Experimentally, unstrained ZnS (zinc blende, F-43m) has a band gap of 3.7 eV.
Task: estimate the RPBE result for ZnS [P63mc, #186] ((0001)-plane biaxial strain: +1.6%).
Answer: calculated smallest direct gap 2.233 eV

Experimentally, Ga0.2In0.8Sb (alloy, F-43m) at ambient pressure has a band gap of 0.23 eV (polycrystal, 300 K, electrical and optical).
Task: estimate the LAK result for In4GaSb5 [R3m, #160] (under 6 GPa) (remark: doubtful: the gap is so narrow that the bands may be crossed or inverted).
Answer: calculated smallest direct gap 0.143 eV